monoclinic ordered Ga0.5Al0.5P [#8], +1.6% biaxial strain parallel to (001) | DFT (PBEsol) | largest Ga–ligand distance in the first coordination shell 2.383 angstrom | strain along the (001) plane normal -1.250 %
monoclinic InGa3Al2N6 [#8], +2% biaxial strain parallel to (001) | DFT (PBE) | largest Ga–ligand distance in the first coordination shell 2.044 angstrom | strain along the (001) plane normal -1.492 %
In5GaAs6 [Pm], +1.5% biaxial strain in the (010) plane | DFT (PBE) | largest Ga–ligand distance in the first coordination shell 2.579 angstrom | strain along the (010) plane normal -0.965 %
monoclinic Fe2GaAs [#4], +1% biaxial strain parallel to (001) | DFT-LDA | largest Ga–ligand distance in the first coordination shell 2.868 angstrom | strain along the (001) plane normal -0.955 %
orthorhombic ordered Ga1.5Al0.5NAs [#35], +0.5% biaxial strain parallel to (001) | DFT (PBEsol) | largest Ga–ligand distance in the first coordination shell 2.073 angstrom | strain along the (001) plane normal -0.631 %
orthorhombic ordered Al1.5Ga0.5NAs [#42] | DFT (PBE) | largest Ga–ligand distance in the first coordination shell 2.394 angstrom
monoclinic GaAlO3 [#8], +0.8% uniaxial deformation along [001] | DFT (PBEsol) | largest Ga–ligand distance in the first coordination shell 2.048 angstrom | average strain perpendicular to the loading direction -0.269 %
monoclinic Ga3PAs2 [#8], -1.2% uniaxial deformation along [001] | DFT (PBE) | largest Ga–ligand distance in the first coordination shell 2.492 angstrom | average strain perpendicular to the loading direction 0.317 %
Ga2AlP3 [Cmc21], +0.8% biaxial strain in the (100) plane | DFT (PBEsol) | largest Ga–ligand distance in the first coordination shell 2.379 angstrom | strain along the (100) plane normal -0.467 %
orthorhombic ordered In0.5Ga0.5N [#31], +1% uniaxial deformation along [010] | DFT (PBE) | largest Ga–ligand distance in the first coordination shell 2.025 angstrom | average strain perpendicular to the loading direction -0.288 %
orthorhombic Ga2AlB2N5 [#44], -3.6% biaxial strain parallel to (001) | rVV10 | largest Ga–ligand distance in the first coordination shell 1.927 angstrom | strain along the (001) plane normal 2.531 %
monoclinic MgGa2S2Se2 [#5], +0.75% biaxial strain parallel to (001) | DFT (PBEsol) | largest Ga–ligand distance in the first coordination shell 2.413 angstrom | strain along the (001) plane normal -0.558 %
monoclinic Sc4Ga3BN8 [#6], under 1.5 GPa | DFT (PBE) | largest Ga–ligand distance in the first coordination shell 2.121 angstrom | relative volume variation -1.064 %
orthorhombic GaTa [#65], -1.5% uniaxial deformation along [010] | DFT (PBE) | largest Ga–ligand distance in the first coordination shell 3.028 angstrom | average strain perpendicular to the loading direction 0.552 %
monoclinic ordered In0.25Ga0.25Al0.5N [#8], -2.4% uniaxial deformation along [010] | DFT (PBEsol) | largest Ga–ligand distance in the first coordination shell 1.984 angstrom | average strain perpendicular to the loading direction 0.612 %
monoclinic ScGa2In3N6 [#12], +3% uniaxial deformation along [001] | DFT (r2SCAN) | largest Ga–ligand distance in the first coordination shell 2.231 angstrom | average strain perpendicular to the loading direction -0.701 %
monoclinic ordered Ga0.75Al0.25As [#8], +0.5% biaxial strain parallel to (001) | DFT (PBEsol) | largest Ga–ligand distance in the first coordination shell 2.460 angstrom | strain along the (001) plane normal -0.373 %
In3GaTe2Se2 [F222] | DFT (r2SCAN) | largest Ga–ligand distance in the first coordination shell 3.541 angstrom
orthorhombic ordered TiGa0.5Al0.5 [#47] | DFT (PBE) | largest Ga–ligand distance in the first coordination shell 2.833 angstrom
monoclinic BeGa2O4 [#11], +2.4% biaxial strain parallel to (001) | DFT (PBE) | largest Ga–ligand distance in the first coordination shell 1.914 angstrom | strain along the (001) plane normal -2.396 %
orthorhombic La2FeNiGa4 [#38], +2.4% biaxial strain parallel to (001) | DFT (PBE) | largest Ga–ligand distance in the first coordination shell 2.627 angstrom | strain along the (001) plane normal -1.526 %
monoclinic ordered Sc0.125Ga0.125Al0.75N [#12], +1.5% biaxial strain parallel to (100) | DFT (PBEsol) | largest Ga–ligand distance in the first coordination shell 2.120 angstrom | strain along the (100) plane normal -1.119 %
orthorhombic ordered In0.5Ga0.5As0.875Sb0.125 [#38], -1.6% uniaxial deformation along [100] | DFT (PBEsol) | largest Ga–ligand distance in the first coordination shell 2.594 angstrom | average strain perpendicular to the loading direction 0.422 %
monoclinic Ga4Al2N3P3 [#8], -3% biaxial strain parallel to (100) | DFT (PBEsol) | largest Ga–ligand distance in the first coordination shell 2.344 angstrom | strain along the (100) plane normal 2.575 %
monoclinic InGaO3, -1.5% uniaxial deformation along [010] | DFT (PBEsol) | largest Ga–ligand distance in the first coordination shell 1.874 angstrom | average strain perpendicular to the loading direction 0.486 %
GaAl3N4 [Cm], +0.5% biaxial strain in the (001) plane | DFT (PBEsol) | largest Ga–ligand distance in the first coordination shell 1.957 angstrom | strain along the (001) plane normal -0.357 %
orthorhombic Ca5Ga2As6 [#55] | DFT (r2SCAN) | largest Ga–ligand distance in the first coordination shell 2.683 angstrom
monoclinic ordered Sc0.6Ga0.4N [#12], -2.25% biaxial strain parallel to (001) | DFT (PBEsol) | largest Ga–ligand distance in the first coordination shell 2.265 angstrom | strain along the (001) plane normal 1.769 %
monoclinic ordered In0.75Ga0.25Te0.25Se0.75 [#6], -2.25% biaxial strain parallel to (001) | r²SCAN+D3(BJ) | largest Ga–ligand distance in the first coordination shell 2.628 angstrom | strain along the (001) plane normal 1.620 %
triclinic ScAlGa6O12 [#1], +0.75% biaxial strain parallel to (001) | DFT (PBE) | largest Ga–ligand distance in the first coordination shell 2.303 angstrom | strain along the (001) plane normal -0.539 %
orthorhombic ordered CuGa0.5Al0.5O2 [#58], -1.5% biaxial strain parallel to (001) | DFT (PBEsol) | largest Ga–ligand distance in the first coordination shell 1.973 angstrom | strain along the (001) plane normal 1.111 %
InGaSb2 [C222] | DFT (PBEsol) | largest Ga–ligand distance in the first coordination shell 3.167 angstrom